First-principles data

- monoclinic HgTiO3 [C2/m]: DFT-HSE06 calculated band gap 3.28 eV
- tetragonal ZnBeO2 [P4_12_12]: DFT-r2SCAN calculated band gap 3.37 eV
- trigonal MoBS3(0001) [P-3m1]: r²SCAN+rVV10 surface energy 0.18 J/m2
- tetragonal SnO [P4/ncc]: HSE06+D3 calculated band gap 1.45 eV; vs measured: SnO (P4/nmm): band gap 0.7 eV
- orthorhombic Ti10Si3B17 [Imma]: DFT-r2SCAN net moment 0.00 μB/atom
- trigonal Ge3SiO(11-20) [P3]: DFT-r2SCAN (remark: may be polar) surface energy 1.21 J/m2
- trigonal Tl2Ca(CN2)2 [P-3m1]: DFT-HSE06 calculated least direct gap 3.05 eV
- trigonal Ti13W4N19 [P-3m1]: DFT-r2SCAN calculated band gap 0.00 eV
- monoclinic PdTa2O7 [C2/c], neutral vacant oxygen site (Vac_O), O-rich: DFT-r2SCAN defect formation energy 1.79 eV
- orthorhombic Nb2O5 [Pmmn]: DFT-HSE06 calculated least direct gap 4.62 eV, calculated band gap with spin-orbit coupling 3.88 eV, density 4.53 g/cm³, energy above competing phases -73 meV/atom; vs measured: Nb2O5 (orthorhombic, Pbam): band gap 3.5 eV; Nb2O5 (phase not stated): band gap 3.4 eV (n-type), density 4.6 g/cm³ (given as specific gravity)
- Sc3RuBr4 [P21/m], (102) surface: r²SCAN+rVV10 surface energy 0.15 J/m2
- hexagonal LiTiW3Si8N16 [P6_3/mmc]: DFT-r2SCAN energy of formation -1.11 eV/atom
- tetragonal CaEu2Ag2 [P4/mbm]: DFT-r2SCAN largest atomic moment 6.93 μB, magnetisation 0.00 T, size of the spin polarisation at Fermi level 0.00 %, lead of parallel spins over the best other order -19 meV per magnetic atom
- tetragonal W5Ge3 [P4mm]: DFT-r2SCAN density 15.36 g/cm³, energy above competing phases 235 meV/atom, cohesive energy 6.20 eV/atom, states at Fermi level 0.79 per eV per atom
- tetragonal Pt5Au4 [I4/mmm]: DFT-r2SCAN energy of formation 0.05 eV/atom
- monoclinic Tm5GaTe4 [C2/m]: DFT-r2SCAN shear modulus 38 GPa, Young's modulus 95 GPa
- monoclinic Cd5Be2O7 [C2]: DFT-r2SCAN shear modulus 36 GPa, Young's modulus 99 GPa
- orthorhombic Mg2AlGe2P5 [C222_1]: DFT-r2SCAN shear modulus 38 GPa, Young's modulus 98 GPa
- hexagonal LaAu5 [P6/mmm]: DFT-r2SCAN calculated band gap 0.00 eV
- tetragonal Hf5Ge3Si2O20 [I-4]: DFT-r2SCAN density 8.16 g/cm³, energy above competing phases 33 meV/atom, cohesive energy 6.70 eV/atom
- Ba4Mn3Ti(P2O7)4 [P1]: r²SCAN+U volume 13.2 Å³/atom
- orthorhombic SiSF2 [Amm2]: DFT-r2SCAN net moment 0.00 μB/atom
- MgZr4 [I4/m]: DFT-r2SCAN energy of formation 0.06 eV/atom
- orthorhombic CsLi4AlAs2S [Ibam]: DFT-HSE06 calculated band gap 2.17 eV